According to rVV10, Br2 Cd1 F1 Tl1 (P21/m, monoclinic) (+1% biaxial strain parallel to (001), zero out-of-plane strain) (remark: without LO-TO splitting) has a highest Γ-point phonon frequency of 313 1/cm.
At the HISS level, B1 Br1 Cd2 Cl1 O3 Rb1 (R3, rhombohedral) shows a bulk modulus B_0 of 25 GPa.
At the TASK level, Ga1 Li1 S1 Te1 (Cc, monoclinic) (remark: doubtful) shows a direction-averaged hole mass m_h (harmonic mean) of 0.865 mₑ.
At the HSE06 level, BiAlO3 (Amm2) shows a mean atomic volume of 11 Å3/atom.